Crystal & Space group & System & Functional & Remark & Result \\
\hline
BeMgMn$_2$Te$_4$ & No. 8 & ε_[010] = +3%, uniaxial & PBEsol+DMFT & - & maximum dynamically screened moment of a d shell in the paramagnetic state 4.756 Bohr magnetons; largest instantaneous d-shell magnetic moment 4.782 Bohr magnetons \\
Rb$_3$TaTe$_4$ & No. 217 & (001) in-plane biaxial strain of +3.6%, no out-of-plane cell relaxation & DD-PBE0 & - & calculated energy band gap 2.64 eV \\
Bi$_2$InSn$_2$Tl & No. 8 & - & TM & doubtful & DOS within ~0.4 eV of E$_F$ 0.486 states/eV per atom \\
BaCrS2 & P4/nmm & +3% biaxial strain in the (001) plane & DFT (PBEsol) & - & net spin moment 1.00 μB/atom \\
Pb$_2$SrTe$_3$ & No. 164 & - & DFT-LDA & - & Θ$_D$ (elastic) 193.7 K \\
MoAgCl6 & R-3 & +1% uniaxial strain along [1-100] & DFT (PBEsol) & - & average volume per atom 22.7 Å^3/atom \\
Pt5Au & P4/mmm & - & r2SCAN+SOC & - & DOS within ~0.2 eV of E$_F$ 1.234 states/eV per atom \\
CrIr$_2$Ru & No. 123 & - & DFT (PBEsol) & - & average volume per atom 13.3 Å^3/atom \\
AgAu$_3$In$_2$ & No. 156 & - & PET-OMat-S (machine-learned potential) & without LO-TO splitting & ω$_{max}$(Γ) 155 cm^-1 \\
Ge3S4Te2 & P3m1 & - & HSE06+D3(BJ) & doubtful: it includes the strain energy of another functional's geometry & heat of formation -0.16 eV atom⁻¹ \\
ReTi4Se8 & C2/m, #12 & - & PET-OMat-S (machine-learned potential) & - & polycrystalline shear modulus in the Voigt-Reuss-Hill approximation 40.86 GPa; Young's modulus (Voigt–Reuss–Hill average) 102.2 GPa; Poisson's ratio (Voigt–Reuss–Hill average) 0.251; polycrystalline P-wave velocity 4.417 km/s; aggregate shear-wave velocity V$_S$ 2.548 km/s; Θ$_D$ (elastic) 307.8 K \\
BaFeLa$_2$S$_5$ & No. 140 & AFM stacking of FM (101) layers & DFT (PBEsol) & - & average volume per atom 22.8 Å^3/atom \\
InRhRuTi & No. 216 & - & r2SCAN meta-GGA & - & ρ 9.864 g/cm3; average nearest-neighbor distance ⟨d$_{NN}$⟩ 2.716 angstrom; length of lattice vector a 6.273 angstrom; average In-site bond length (8 nearest neighbors) 2.716 angstrom \\
MgPb$_3$S$_6$Sn$_2$ & No. 156 & (0001) plane strained biaxially by -0.5% & SG4 & - & calculated energy band gap 0.00 eV \\
Al$_2$B$_2$BaO$_7$ & No. 63 & - & r2SCAN meta-GGA & - & heat of formation -3.11 eV atom⁻¹ \\
AuBiCa & No. 129 & - & LAK & doubtful: it includes the strain energy of another functional's geometry & heat of formation -0.53 eV atom⁻¹ \\